First-principles data

With hybrid DFT (HSE06), we obtain for C₂₈H₂₈N₂Ni₂O₁₄ (P1̄, no. 2) a calculated Eg (direct) of 3.61 eV.

With r2SCAN+U, we obtain for Ba₃CoSb₂O₉ (P3̄m1, no. 164) a calculated Eg (direct) of 0.85 eV and a calculated E_gap with SO coupling of 0.80 eV.

With hybrid DFT (HSE06), we obtain for BaZn₂F₆ (P3̄1m, no. 162) a calculated Eg (direct) of 7.31 eV and a calculated E_gap with SO coupling of 7.12 eV.

Calculations on LaS₂Br₂ (C2/m, no. 12) with hybrid DFT (HSE06) yield a calculated Eg (direct) of 2.42 eV and a calculated E_gap with SO coupling of 2.40 eV.

Calculations on Mg₂TiO₂(BO₃) (Pbam, no. 55) with hybrid DFT (HSE06) yield a calculated Eg (direct) of 2.83 eV.

With hybrid DFT (HSE06), we obtain for K₂MgCuH₅ (Cmc2₁, no. 36) a calculated Eg (direct) of 3.80 eV and a calculated E_gap with SO coupling of 3.42 eV.

With hybrid DFT (HSE06), we obtain for BaSc(BO₃)₂ (C2/c, no. 15) a calculated Eg (direct) of 0.64 eV.

With hybrid DFT (HSE06), we obtain for Na₂YPuO₄ (P2/m, no. 10) a calculated Eg (direct) of 2.69 eV.

Calculations on Rb₄AuH₂F (P2/m, no. 10) with r2SCAN+rVV10 yield a calculated Eg (direct) of 2.47 eV and a calculated E_gap with SO coupling of 2.36 eV.

With hybrid DFT (HSE06), we obtain for BiRuO₄ (Pc, no. 7) a calculated Eg (direct) of 1.45 eV.

With GW (G0W0@r2SCAN), we obtain for Ba₂AlTaO₆ (Fm3̄m, no. 225) a calculated Eg (direct) of 5.72 eV, a quasiparticle renormalization factor Z at the VBM of 0.77, a Z_CBM of 0.82, a calculated E_gap with SO coupling of 5.62 eV and a calculated min. direct gap (incl. SOC) of 5.62 eV.

Calculations on TlRu(PO4)2 (R-3) with hybrid DFT (HSE06) yield a calculated Eg (direct) of 1.36 eV.

With hybrid DFT (HSE06), we obtain for Fr₂NaAmCl₆ (Fm3̄m, no. 225) a calculated Eg (direct) of 3.07 eV.

Calculations on Sr₂P₆O₁₇ (P2₁, no. 4) with hybrid DFT (HSE06) yield a calculated Eg (direct) of 7.49 eV and a calculated E_gap with SO coupling of 7.49 eV.

Calculations on MnHfTiO₆ (P4₂nm, no. 102) with hybrid DFT (HSE06) yield a calculated Eg (direct) of 2.48 eV and a calculated E_gap with SO coupling of 2.48 eV.

Calculations on Eu₃ZnNb₂O₉ (P3̄m1, no. 164) with DFT (r2SCAN) yield a calculated Eg (direct) of 0.12 eV.

Calculations on Ag₂Zn₂F₇ (P1̄, no. 2) with hybrid DFT (HSE06) yield a calculated Eg (direct) of 0.90 eV.

Calculations on In₄AsP₃ (Amm2, no. 38) with GW (G0W0@r2SCAN) yield a calculated Eg (direct) of 1.12 eV, a quasiparticle renormalization factor Z at the VBM of 0.76, a Z_CBM of 0.78, a calculated E_gap with SO coupling of 1.07 eV and a calculated min. direct gap (incl. SOC) of 1.07 eV.

With hybrid DFT (HSE06), we obtain for Hf₂ZrNi₄Bi₂Sb₂ (I4̄2m, no. 121) a calculated Eg (direct) of 1.21 eV, a calculated E_gap with SO coupling of 0.61 eV and a calculated min. direct gap (incl. SOC) of 1.17 eV.

Calculations on C₁₀H₁₆Cl₃N₅Os (C2/c, no. 15) with hybrid DFT (HSE06) yield a calculated Eg (direct) of 3.29 eV, a calculated E_gap with SO coupling of 3.19 eV and a calculated min. direct gap (incl. SOC) of 3.19 eV.

With hybrid DFT (HSE06), we obtain for Dy₅Mo₂O₁₂ (C2, no. 5) (remark: 4f levels left out) a calculated Eg (direct) of 1.49 eV.

With hybrid DFT (HSE06), we obtain for K₂BaThS₄ (P2/m, no. 10) a calculated Eg (direct) of 3.20 eV, a calculated E_gap with SO coupling of 3.17 eV and a calculated min. direct gap (incl. SOC) of 3.17 eV.

Calculations on Mn₄(PO₄)₃ (P1̄, no. 2) with hybrid DFT (HSE06) yield a calculated Eg (direct) of 1.99 eV.

Calculations on K3PH6 (Cmc21) with hybrid DFT (HSE06) yield a calculated Eg (direct) of 3.96 eV and a calculated E_gap with SO coupling of 3.71 eV.

Calculations on Nb₃SBr₄Cl₃ (P3m1, no. 156) with hybrid DFT (HSE06) yield a calculated Eg (direct) of 1.71 eV and a calculated E_gap with SO coupling of 1.71 eV.

With hybrid DFT (HSE06), we obtain for Rb₄Cu₂BiSb (Amm2, no. 38) a calculated Eg (direct) of 1.57 eV, a calculated E_gap with SO coupling of 1.23 eV and a calculated min. direct gap (incl. SOC) of 1.46 eV.

Calculations on BaLa₂Cr₂TiO₉ (Cmmm, no. 65) with hybrid DFT (HSE06) yield a calculated Eg (direct) of 3.48 eV.

With hybrid DFT (HSE06), we obtain for Hf₃GeO₈ (P4̄3m, no. 215) a calculated Eg (direct) of 6.14 eV, a calculated E_gap with SO coupling of 6.10 eV and a calculated min. direct gap (incl. SOC) of 6.13 eV.

Calculations on KFe₃(HAsO₄)₂(AsO₄)₂ (C2/c, no. 15) with hybrid DFT (HSE06) yield a calculated Eg (direct) of 3.92 eV.

Calculations on PaTe₂I₂ (C2/m, no. 12) with hybrid DFT (HSE06) yield a calculated Eg (direct) of 1.15 eV.

With hybrid DFT (HSE06), we obtain for Co₂(AsO₄)(OH) (Pnnm, no. 58) a calculated Eg (direct) of 3.52 eV.

With hybrid DFT (HSE06), we obtain for K₂SnSe₃ (P1̄, no. 2) a calculated Eg (direct) of 2.61 eV, a calculated E_gap with SO coupling of 2.55 eV and a calculated min. direct gap (incl. SOC) of 2.55 eV.